First-principles data

Formula  Symmetry  System  Theory  Remark  Result
Sc4Pd2AgIn  R-3m  (10-10) surface plane, 6.8 Å thick  DFT-r2SCAN  -  vacuum work function 3.51 eV
1T-hafnium disulphide  -  Au_{Hf}, 1 of 9 replaced  optB88-vdW  -  theoretical gap between the highest occupied and lowest unoccupied levels 0.133 eV
Cs3RbPd2H8  P-4  -  DFT-r2SCAN  -  electron effective mass m* 1.10 m0
thulium trihydride  P63/mmc  -  OFR2  -  near-Fermi-level density of states (DOS, window half-width ≈ 0.4 eV) 0.591 states/eV per atom; spin polarization around the Fermi energy -91.03 %; largest local magnetic moment (spin contribution) 1.749 Bohr magnetons
Ti2GaC  R-3m  (11-20) surface, 7.6 Å film  DFT-PBEsol  -  vacuum work function 3.33 eV
SrSn2Se3  P-3m1  (10-10) surface plane, 14.8 Å thick  WC  -  VBM depth below vacuum 4.69 eV
cesium hexachlorocerate(IV)  P-3m1  (0001) surface plane, 12.0 Å thick  DFT-HSE06  -  electron affinity 4.40 eV
Mg5HgO6  C2/m  -  rev-vdW-DF2  doubtful: the cell and its end members may not have kept one structure  mixing enthalpy with respect to P3221 HgO and P3221 MgO 104.4 meV per atom
Ti3Te  Pm-3n  -  optB88-vdW  -  atomic volume 17.8 Å3/atom
InGaAsSb  P4mm  (110) surface, 10.8 Å film  r²SCAN+SOC  -  near-Fermi-level density of states (DOS, window half-width ≈ 0.2 eV) 0.253 states/eV per atom
Mg2Zn8Se2Te3S5  Pm  -  DFT-r2SCAN  -  atomic volume 23.4 Å3/atom
TaOCl2Br  C2/m  V_{Br}^0, 30-atom host supercell  r²SCAN+D3(BJ)  -  avg. 1NN radial relaxation around the defect (+ outward, − inward) 0.612 Å; greatest distance moved by any host atom 0.646 Å
WSeTe  C2/m  two-dimensional crystal, 4-layer-thick film  rVV10  -  near-Fermi-level density of states (DOS, window half-width ≈ 0.2 eV) 0.278 states/eV per atom
Li2ZnSi  P63/mmc  (0001) surface plane, 4.1 Å thick  PET-MAD-S 1.6 (machine-learned potential)  -  surface energy σ 0.42 J m-2
BaCaSbBr  R-3m  V_{Br}^0, 32-atom host supercell  DFT-HSE06  -  theoretical largest energy gap near the Fermi level 2.240 eV; theoretical gap between the highest occupied and lowest unoccupied levels 0.000 eV
Bi2SSeI2  Pm  two-dimensional crystal, 1L nanosheet  DFT (LDA)  doubtful  electron affinity 4.76 eV
Ga2TeS  C2/m  sheet, 2 layers  PET-OMAD-S+D3(BJ) (machine-learned potential)  -  cleaving energy 0.44 J m-2
Sc2Ru3Sn  P-3m1  Ir_{Ru} (next to 6 Sc and 2 Sn), 1 of 18 replaced  DFT-HSE06  -  substitutional energy -1.02 eV
Ag6InSb  P4/mmm  In_{i}^0, 32 atoms per supercell, pure elements as reference  r²SCAN+rVV10  doubtful: it includes the strain energy of another functional's geometry  formation energy 1.85 eV
Hg4SSe2Te  Pmm2  P_{Se}, 1 of 8 replaced  DFT-r2SCAN  -  lattice parameter along the a axis 4.361 Å; b 8.754 Å; cell length c 6.199 Å; ⟨dNN⟩ (dopant site, 4-fold coordination) 2.459 Å; ΔV_atom/V_atom -1.279 %
W3ReS7Se  P3m1  F_{S} (site 7 of 7), 1 of 21 replaced  rev-vdW-DF2  doubtful: it includes the strain energy of another functional's geometry  substitutional energy 0.20 eV
HfTiGe  P31m  Zr_{Hf}, 1 of 9 replaced  DFT-r2SCAN  -  substitutional energy -0.22 eV
NbPt2Pd6  C2/m  (001) surface plane, 11.8 Å thick  DFT-r2SCAN  -  vacuum work function 4.94 eV
Ga5N2As2Sb  R3m  (11-20) surface, 3.7 Å film  TM  -  VBM depth below vacuum 5.34 eV